DFT results

With r²SCAN, we obtain for CoBe (Pm-3m) a heat of formation of -0.17 eV per atom.